At the LAK on r2SCAN geometries level, a Zn atom (bonded to 4 O; 3.25 Å from the defect) at an O vacancy (charge 0; the missing O was bonded to 4 Zn; nearest metals Zn at 1.5 Å, Zn at 1.8 Å, Zn at 1.9 Å, Zn at 2.5 Å and Zn at 3.3 Å) in amorphous Ga-Zn-O with Ga:Zn = 1:5 (remark: such values missed their lab check; a learned potential made the glass) shows a ⁶⁷Zn quadrupolar coupling constant C_Q of 29.0 MHz. At the LAK on r2SCAN geometries level, a Zn atom (bonded to 4 O; 3.40 Å from the defect) at an O vacancy (charge +2; the missing O was bonded to 2 Ga and 1 Zn; nearest metals Ga at 1.9 Å, Zn at 2.0 Å, Ga at 2.7 Å, Ga at 3.3 Å and Zn at 3.4 Å) in amorphous Ga-Zn-O with Ga:Zn = 1:1 (remark: such values missed their lab check; a learned potential made the glass) shows a ⁶⁷Zn quadrupolar coupling constant C_Q of -22.7 MHz. At the r2SCAN with semicore states level, a Zn atom (bonded to 4 O at 1.98 to 2.03 Å) in amorphous In-Zn-O with In:Zn = 1:5 (pristine, quenched model 5) (remark: such values missed their lab check; a learned potential made the glass) shows a ⁶⁷Zn quadrupolar coupling constant C_Q of 22.5 MHz. According to r²SCAN, a Zn atom (bonded to 4 O; 3.19 Å from the defect) at interstitial H (charge +1; as a hydroxyl; nearest metals Zn at 2.4 Å, Zn at 2.5 Å, Zn at 2.6 Å, Zn at 3.2 Å and Zn at 3.2 Å) in amorphous Ga-Zn oxide (Ga:Zn = 1:2) (remark: such values missed their lab check; a learned potential made the glass) has a ⁶⁷Zn quadrupolar coupling constant C_Q of 20.9 MHz and an asymmetry parameter η of the electric field gradient tensor of 0.45.